{"compound": "K₂Ag₂Au", "space_group": "Immm", "system": "197Au Mössbauer resonance", "method": "r²SCAN", "quadrupole splitting (Au) [mm/s]": -2.98, "field gradient Vzz (Au) [×10²¹ V/m²]": -27.0, "field gradient's asymmetry (Au)": 0.50}
{"compound": "Sr₆Au₂O", "space_group": "P2₁/c", "system": "197Au Mössbauer resonance", "method": "r²SCAN", "quadrupole splitting (Au) [mm/s]": 1.04, "field gradient Vzz (Au) [×10²¹ V/m²]": 9.83, "field gradient's asymmetry (Au)": 0.06}
{"compound": "CaLaAu₂Sb₂", "space_group": "P6₃/mmc", "system": "197Au Mössbauer resonance", "method": "r²SCAN+rVV10", "quadrupole splitting (Au) [mm/s]": 1.88, "field gradient Vzz (Au) [×10²¹ V/m²]": 17.8, "field gradient's asymmetry (Au)": 0.00}
{"compound": "BaAu₆Si", "space_group": "R3̄m", "system": "197Au Mössbauer resonance", "method": "r²SCAN", "quadrupole splitting (Au) [mm/s]": -1.74, "field gradient Vzz (Au) [×10²¹ V/m²]": -15.7, "field gradient's asymmetry (Au)": 0.54}
{"compound": "CuAu₂Br₆", "space_group": "P2₁/c", "system": "197Au Mössbauer resonance", "method": "r²SCAN+rVV10", "quadrupole splitting (Au) [mm/s]": 0.78, "field gradient Vzz (Au) [×10²¹ V/m²]": 7.30, "field gradient's asymmetry (Au)": 0.20}
{"compound": "Mg₂Ag₃Au₂", "space_group": "C2/m", "system": "197Au Mössbauer resonance", "method": "r²SCAN", "quadrupole splitting (Au) [mm/s]": 0.65, "field gradient Vzz (Au) [×10²¹ V/m²]": 5.74, "field gradient's asymmetry (Au)": 0.61}
{"compound": "ZrCuAu", "space_group": "I4mm", "system": "197Au Mössbauer resonance", "method": "r²SCAN", "quadrupole splitting (Au) [mm/s]": -0.40, "field gradient Vzz (Au) [×10²¹ V/m²]": -3.77, "field gradient's asymmetry (Au)": 0.00}
{"compound": "Pd₂AuSe₃", "space_group": "P3̄m1", "system": "197Au Mössbauer resonance", "method": "r²SCAN", "quadrupole splitting (Au) [mm/s]": -0.70, "field gradient Vzz (Au) [×10²¹ V/m²]": -6.65, "field gradient's asymmetry (Au)": 0.00}
{"compound": "AuInS₂", "space_group": "Pnma", "system": "197Au Mössbauer resonance", "method": "r²SCAN+rVV10", "quadrupole splitting (Au) [mm/s]": -5.26, "field gradient Vzz (Au) [×10²¹ V/m²]": -49.4, "field gradient's asymmetry (Au)": 0.14}
{"compound": "PtAu", "space_group": "R3̄m", "system": "197Au Mössbauer resonance", "method": "r²SCAN", "quadrupole splitting (Au) [mm/s]": 0.06, "field gradient Vzz (Au) [×10²¹ V/m²]": 0.61, "field gradient's asymmetry (Au)": 0.00}
{"compound": "Ba₂Pd₆AuBi", "space_group": "R3̄", "system": "197Au Mössbauer resonance", "method": "r²SCAN", "quadrupole splitting (Au) [mm/s]": 4.68, "field gradient Vzz (Au) [×10²¹ V/m²]": 44.2, "field gradient's asymmetry (Au)": 0.00}
{"compound": "Ti₄Ir₂Pt₃", "space_group": "C2/m", "system": "193Ir Mössbauer resonance", "method": "r²SCAN", "quadrupole splitting (Ir) [mm/s]": 2.09, "field gradient Vzz (Ir) [×10²¹ V/m²]": 13.1, "field gradient's asymmetry (Ir)": 0.46}
{"compound": "SrAu₂As₄", "space_group": "Fddd", "system": "197Au Mössbauer resonance", "method": "r²SCAN+rVV10", "quadrupole splitting (Au) [mm/s]": -6.87, "field gradient Vzz (Au) [×10²¹ V/m²]": -64.5, "field gradient's asymmetry (Au)": 0.15}
{"compound": "Nb₂Ni₂Ir", "space_group": "P4/mbm", "system": "193Ir Mössbauer resonance", "method": "r²SCAN", "quadrupole splitting (Ir) [mm/s]": 3.49, "field gradient Vzz (Ir) [×10²¹ V/m²]": 22.6, "field gradient's asymmetry (Ir)": 0.00}
{"compound": "BaAuGe", "space_group": "P6̄m2", "system": "197Au Mössbauer resonance", "method": "r²SCAN", "quadrupole splitting (Au) [mm/s]": 3.15, "field gradient Vzz (Au) [×10²¹ V/m²]": 29.7, "field gradient's asymmetry (Au)": 0.00}
{"compound": "Ba₂MgAu₆Si", "space_group": "R3̄m", "system": "197Au Mössbauer resonance", "method": "r²SCAN", "quadrupole splitting (Au) [mm/s]": -2.26, "field gradient Vzz (Au) [×10²¹ V/m²]": -20.8, "field gradient's asymmetry (Au)": 0.40}
{"compound": "PtCu₂Au₂", "space_group": "Cmmm", "system": "197Au Mössbauer resonance", "method": "r²SCAN", "quadrupole splitting (Au) [mm/s]": -0.49, "field gradient Vzz (Au) [×10²¹ V/m²]": -4.28, "field gradient's asymmetry (Au)": 0.68}
{"compound": "KIrF₅", "space_group": "C2/c", "system": "193Ir Mössbauer resonance", "method": "r²SCAN", "quadrupole splitting (Ir) [mm/s]": -1.95, "field gradient Vzz (Ir) [×10²¹ V/m²]": -12.6, "field gradient's asymmetry (Ir)": 0.22}
{"compound": "SrYAu₂Ge₂", "space_group": "P3̄m1", "system": "197Au Mössbauer resonance", "method": "r²SCAN", "quadrupole splitting (Au) [mm/s]": 3.34, "field gradient Vzz (Au) [×10²¹ V/m²]": 31.5, "field gradient's asymmetry (Au)": 0.00}
{"compound": "Mg8Pd2Au", "space_group": "C2/m", "system": "197Au Mössbauer spectrum", "method": "r²SCAN", "quadrupole splitting (Au) [mm/s]": -0.89, "field gradient Vzz (Au) [×10²¹ V/m²]": -7.87, "field gradient's asymmetry (Au)": 0.65}
{"compound": "BaCaAu2In", "space_group": "I-4m2", "system": "197Au Mössbauer spectrum", "method": "r²SCAN", "quadrupole splitting (Au) [mm/s]": 3.85, "field gradient Vzz (Au) [×10²¹ V/m²]": 34.8, "field gradient's asymmetry (Au)": 0.52}
{"compound": "CeIr₂", "space_group": "Fd3̄m", "system": "193Ir Mössbauer resonance", "method": "r²SCAN", "quadrupole splitting (Ir) [mm/s]": -3.70, "field gradient Vzz (Ir) [×10²¹ V/m²]": -24.0, "field gradient's asymmetry (Ir)": 0.00}
{"compound": "CaLaAu₄Zn₂", "space_group": "P4/mmm", "system": "197Au Mössbauer resonance", "method": "r²SCAN", "quadrupole splitting (Au) [mm/s]": 0.25, "field gradient Vzz (Au) [×10²¹ V/m²]": 2.33, "field gradient's asymmetry (Au)": 0.32}
{"compound": "CoNi₂AuN", "space_group": "P4/mmm", "system": "197Au Mössbauer resonance", "method": "r²SCAN", "quadrupole splitting (Au) [mm/s]": -0.53, "field gradient Vzz (Au) [×10²¹ V/m²]": -5.00, "field gradient's asymmetry (Au)": 0.00}
{"compound": "Pd₅Cu₂Au", "space_group": "Immm", "system": "197Au Mössbauer resonance", "method": "r²SCAN", "quadrupole splitting (Au) [mm/s]": -0.92, "field gradient Vzz (Au) [×10²¹ V/m²]": -7.98, "field gradient's asymmetry (Au)": 0.73}
{"compound": "AuInAs₂", "space_group": "P2/m", "system": "197Au Mössbauer resonance", "method": "r²SCAN", "quadrupole splitting (Au) [mm/s]": 2.85, "field gradient Vzz (Au) [×10²¹ V/m²]": 26.4, "field gradient's asymmetry (Au)": 0.33}
{"compound": "IrCu₈", "space_group": "I4/mmm", "system": "193Ir Mössbauer resonance", "method": "r²SCAN", "quadrupole splitting (Ir) [mm/s]": 0.56, "field gradient Vzz (Ir) [×10²¹ V/m²]": 3.65, "field gradient's asymmetry (Ir)": 0.00}
{"compound": "LiBa3IrO6", "space_group": "C2/c", "system": "193Ir Mössbauer spectrum", "method": "r²SCAN", "quadrupole splitting (Ir) [mm/s]": 3.06, "field gradient Vzz (Ir) [×10²¹ V/m²]": 19.7, "field gradient's asymmetry (Ir)": 0.19}
{"compound": "Sr₂IrAuAl₄", "space_group": "Amm2", "system": "197Au Mössbauer resonance", "method": "r²SCAN", "quadrupole splitting (Au) [mm/s]": 1.75, "field gradient Vzz (Au) [×10²¹ V/m²]": 15.8, "field gradient's asymmetry (Au)": 0.52}
{"compound": "Pd₃Au₂Bi", "space_group": "Cmmm", "system": "197Au Mössbauer resonance", "method": "r²SCAN", "quadrupole splitting (Au) [mm/s]": -0.85, "field gradient Vzz (Au) [×10²¹ V/m²]": -7.94, "field gradient's asymmetry (Au)": 0.26}
{"compound": "SrIrIn₄", "space_group": "Cmcm", "system": "193Ir Mössbauer resonance", "method": "r²SCAN", "quadrupole splitting (Ir) [mm/s]": 1.03, "field gradient Vzz (Ir) [×10²¹ V/m²]": 5.93, "field gradient's asymmetry (Ir)": 0.92}
{"compound": "MnIrPt₆", "space_group": "C2/m", "system": "193Ir Mössbauer resonance", "method": "r²SCAN", "quadrupole splitting (Ir) [mm/s]": -0.48, "field gradient Vzz (Ir) [×10²¹ V/m²]": -2.95, "field gradient's asymmetry (Ir)": 0.53}